Computed values

compound, space group, case, theory, result
Mn2FeCo, P4mm, "Ni substituting for Co, 12.5% Ni", PBE, average DOS within approximately ±0.4 eV of the Fermi level 1.089 states/eV per atom; spin polarization near the Fermi level 31.39 %; cell spin magnetic moment 54 μB; largest on-site spin moment 2.613 μB
GeSi2, P3m1, -, HSE06@PBE, calculated band gap 1.10 eV
MnPtSb, -, "(110)-cut slab, about 11 Å thick, with copper in place of the outermost manganese", PBE, average DOS within approximately ±0.2 eV of the Fermi level 0.438 states/eV per atom; spin polarization near the Fermi level 36.05 %; largest on-site spin moment 3.846 μB
ordered K1.5Na1.5BS3, P-1, "neutral V_S center (site 2 of 3), supercell size: 28 atoms, reference: pure elements", PBEsol, E_f 3.82 eV
InGa2As3, Imm2, "(010)-oriented surface, 6.2 Å thick", PBE, γ_surf 0.56 J/m²
A15 triniobium germanide, Pm-3n, "Al_Ge center, 1 of 8 replaced", PET-OMat-S (machine-learned potential), substitution energy 0.44 eV
ordered Cs0.2K0.8, C2/m, "(010)-oriented surface, 14.7 Å thick", LDA, γ_surf 0.11 J/m²
bilayer iridate Sr3Ir2O7, Ccce, "neutral V_Sr center (8-fold site), 48-atom simulation cell", r²SCAN, mean outward relaxation of the nearest neighbours around the defect 0.094 Å; maximum atomic displacement in the host lattice 0.193 Å
Bi2SeTe2, R3m, -, rev-vdW-DF2, V/N 32.6 Å³ per atom
wurtzite cadmium(II) selenide, P6_3mc, "Bi_Se center, 1 of 18 replaced", rSCAN, cell spin magnetic moment 1 μB; largest on-site spin moment 0.273 μB
skippenite (Bi2Se2Te), R-3m, "2D form, thickness 1 layer", HSE06@PBE, ionization potential (IP) 6.20 eV
alpha-hexaboron monoxide, -, -, HSE06, calculated maximum bandgap in the neighbourhood of the Fermi energy 2.797 eV; calculated highest occupied to lowest unoccupied eigenvalue gap 2.797 eV